First-principles data

We ran GGA-PBEsol on SrAgP (strontium silver phosphide) in P63/mmc, #194 and found that its enthalpy of formation is -0.80 eV per atom.
When RuSn2 in I4/mcm is calculated with r²SCAN, the ρ is 9.57 g/cm3, the energy relative to competing phases is 68 meV atom⁻¹, the E_coh is 4.37 eV per atom and the total DOS at the Fermi energy is 0.57 per eV per atom.
We ran r²SCAN on K3 Li1 O4 Si1 in C2, #5 and found that its enthalpy of formation is -2.31 eV per atom.
We ran HSEsol on Na2ThS3 (sodium thorium sulfide) in C2/m, #12 and found that its computed band gap Eg is 3.73 eV.